DFT results

- CsAgPo (P4/nmm): rSCAN (remark: doubtful) harmonic mean of the directional hole effective masses 0.472 m_e
- rhombohedral Hg3ZnSTe3 (#160): PET-OMAD-S (machine-learned potential) lowest zone-center optical phonon frequency (negative if imaginary) 13.18 1/cm
- rhombohedral HfSn2S6 (#148): optB88-vdW (remark: without LO-TO splitting) highest-frequency Γ mode without LO–TO splitting 318 1/cm
- Cu2AgVTe4 (P-42m): r2SCAN bulk modulus 28 GPa
- monoclinic Ti3C2 (#12): r2SCAN room-temperature resistivity 18 μΩ-cm
- hexagonal CeCuGe (#194), +1.6% biaxial strain in the (0001) plane, other dimensions held: PBEsol (remark: without LO-TO splitting) highest-frequency Γ mode without LO–TO splitting 217 1/cm
- tetragonal SrMgAl (#129): PET-OMAD-S (machine-learned potential) cell volume per atom 29 Å³ per atom
- Rb2CsTcO4 (I-4): r²SCAN+D3(BJ) cell volume per atom 22 Å³ per atom
- cubic PdAgZnIn (#216): rMGGAC D(E) averaged from about 0.2 eV below to about 0.2 eV above EF 0.271 states/eV per atom, average Fermi velocity 12.91 10⁵ m/s
- Mn2CoAl (F-43m), +4.5% shear strain between [110] and [001]: TASK (remark: doubtful: the run may have ended in a false, metastable or unconverged electronic or spin state) largest local magnetic moment (spin contribution) 3.793 Bohr magnetons
- orthorhombic Y2AlN3 (#71): HSE06 calculated VBM–CBM gap 1.6 eV
- rhombohedral BSiSbN4 (#146): r2SCAN cell volume per atom 15 Å³ per atom